Calculated properties

Q: What does DFT-PBE give for Nb3TaN4 (space group P-6m2, hexagonal)?
A: The DOS near E_F (about ±0.4 eV) is 0.106 states/eV per atom.